Calculations on orthorhombic CrN2V (Pmm2) with PET-OMat-S (machine-learned potential) (remark: without LO-TO splitting) yield a maximum zone-center phonon frequency (no LO-TO splitting) of 704 cm⁻¹.
Calculations on MgZn4O5 (R3m) with MACE-MPA-0 (machine-learned potential) (remark: without LO-TO splitting) yield a maximum zone-center phonon frequency (no LO-TO splitting) of 548 cm⁻¹.